r2SCAN run on wurtz-stannite Ag2CdSiS4, Si-site Sb (Sb_Si), sublattice concentration 1/4 finished: substitution energy = 2.65 eV
HSE06 run on RbK2I3 (Immm), Sr substituting for K, 1 in 10 finished: substitution energy = 1.32 eV
HSE06 run on SnSi3CGe3 (Pmm2, orthorhombic), C-site N (N_C), sublattice concentration 1/4 (remark: doubtful: it includes the strain energy of another functional's geometry) finished: substitution energy = -1.55 eV
r2SCAN run on Ga2Se2Te (I41md, tetragonal), Se-site P (P_Se), sublattice concentration 1/12 finished: substitution energy = 1.79 eV
PBEsol run on Nb2C (diniobium carbide) (P-3m1, trigonal), Nb-site Au (Au_Nb), sublattice concentration 1/18 finished: substitution energy = 2.34 eV
MACE-MPA-0+D3(BJ) (machine-learned potential) run on W2VReS8 (Pmm2), P substituting for S (site 4 of 4), 1 in 16 finished: substitution energy = 1.09 eV
r2SCAN run on Hf-Zn-Ga compound Hf3ZnGa3 (C2/m, monoclinic), Ga-site Cd (Cd_Ga) (next to 1 Ga, 5 Hf and 3 Zn), sublattice concentration 1/18 finished: substitution energy = 1.35 eV
WC run on Sr-Co-Al compound SrCo2Al9 (P6/mmm, hexagonal), Co-site Fe (Fe_Co), sublattice concentration 1/4 (remark: doubtful: it includes the strain energy of another functional's geometry) finished: substitution energy = 0.53 eV
PET-MAD-S 1.6 (machine-learned potential) run on CaAu8Al4 (C2/m), Ge substituting for Al, 1 in 8 finished: substitution energy = 1.37 eV
r²SCAN+rVV10 run on BiIn3Se6 (P21/m), Pb substituting for Bi, 1 in 4 finished: substitution energy = 0.45 eV
PBEsol run on chalcopyrite cadmium tin arsenide, Sn-site Mo (Mo_Sn), sublattice concentration 1/8 finished: substitution energy = 1.93 eV
GAM run on Y2Cu2Te (yttrium copper telluride) (P-6m2, hexagonal), Cu-site Co (Co_Cu) (site 2 of 2), sublattice concentration 1/12 (remark: doubtful: it includes the strain energy of another functional's geometry) finished: substitution energy = 0.36 eV
mBEEF run on Pd3NiSe6 (R3), S substituting for Se (site 1 of 2), 1 in 24 (remark: doubtful: it includes the strain energy of another functional's geometry) finished: substitution energy = 0.11 eV
HSE06 run on Cu3AsS4 (P-43m, cubic), As-site W (W_As), sublattice concentration 1/4 finished: substitution energy = -0.66 eV
SCAN+rVV10 run on Sr-La-Al compound SrLa3Al8 (P3m1, trigonal), Al-site Zn (Zn_Al) (site 1 of 4), sublattice concentration 1/24 (remark: doubtful: it includes the strain energy of another functional's geometry) finished: substitution energy = 0.24 eV
SevenNet-0 (machine-learned potential) run on fluorite-type platinum dialuminide, Pt-site Zn (Zn_Pt), sublattice concentration 1/8 finished: substitution energy = 2.68 eV
r²SCAN+D3(BJ) run on beta-selenium dioxide (Pmc21, orthorhombic), O-site H (H_O) (site 3 of 3), sublattice concentration 1/16 finished: substitution energy = 2.37 eV
vdW-DF-cx run on ζ′-Au5Sn, Au-site Ir (Ir_Au) (next to 10 Au and 2 Sn), sublattice concentration 1/20 (remark: doubtful: it includes the strain energy of another functional's geometry) finished: substitution energy = 1.11 eV
BEEF-vdW run on Sr2Ca2SbBiO (I4mm, tetragonal), Bi-site As (As_Bi), sublattice concentration 1/5 (remark: doubtful: it includes the strain energy of another functional's geometry) finished: substitution energy = -0.62 eV
PBEsol run on Y2GeO5 (yttrium oxyorthogermanate) (C2/c, monoclinic), O-site C (C_O) (site 5 of 5), sublattice concentration 1/20 finished: substitution energy = 8.46 eV
PBEsol run on Pt3B (platinum boride) (P6322, hexagonal), B-site O (O_B), sublattice concentration 1/6 (remark: doubtful) finished: substitution energy = 2.50 eV
PBEsol run on Ta3B4 (tantalum boride) (Immm, orthorhombic), Ta-site vanadium (12-fold site), sublattice concentration 1/15 finished: substitution energy = 0.26 eV
PBEsol run on FrCuF3 (francium copper fluoride) (I4/mcm, tetragonal), Cu-site Au (Au_Cu), sublattice concentration 1/6 finished: substitution energy = 1.61 eV
HSE06 run on Ir-Sn compound IrSn (P-3m1, trigonal), Sn-site Al (Al_Sn), sublattice concentration 1/18 finished: substitution energy = -0.28 eV